First-principles data

Mo$_{7}$Nb (space group R-3m, rhombohedral), zirconium replacing niobium, 1 in 4
functional: PBEsol
substitution energy: 0.2 eV